{"formula": "niobium(III) oxide", "sg": "R-3", "xc": "r2SCAN", "mass density [g cm⁻³]": 5.69, "energy relative to competing phases [meV/atom]": -24, "cohesive energy Ec [eV/atom]": 6.86}